[DFT (r2SCAN)] TiCr2HfN2 (space group Pm): net magnetization = 0.35 μ_B/atom
[r2SCAN+rVV10] MgCr2Cl6 (space group C2/m): net magnetization = 0.89 μ_B/atom
[DFT (r2SCAN)] Mn2VSi (space group P4/mmm), +3% biaxial strain parallel to (001) (remark: doubtful): net magnetization = 0.81 μ_B/atom
[vdW-DF-C09] VZrHfSe6 (space group R3), fixed HfZrVS6 cell: net magnetization = 0.13 μ_B/atom